Computed values

r2SCAN on r2SCAN+rVV10 geometries predicts that a surface Ru atom (bonded to O and 9 Ru, and to P of the adsorbate; 1.0 Å below the adsorbate-free surface's top heavy atom; one of 2 alike) beside reacted PH3 (split into PH2 (on Ru) and H (on Ru)) on Ru(0001), with a quarter layer of O in hcp hollows (2×2) (coverage 0.99 per nm²) (remark: other products may be lower) has an initial-state Bader charge of Ru (no core hole) of 0.18 e and a Q_Bader of Ru (final state, incl. core-hole charge) of -0.13 e.

r2SCAN on r2SCAN+rVV10 geometries predicts that a surface Ru atom (bonded to H, 6 Al and 4 Ru, and to S of the adsorbate; 0.2 Å above the adsorbate-free surface's top heavy atom) beside reacted EtSH (split into C2H5S (on Ru) and H (on Ru)) on clean (110) surface of RuAl (coverage 1.00 × 10¹⁴ cm⁻²) (remark: other products may be lower) has an initial-state Bader charge of Ru (no core hole) of -1.27 e and a Q_Bader of Ru (final state, incl. core-hole charge) of -1.21 e.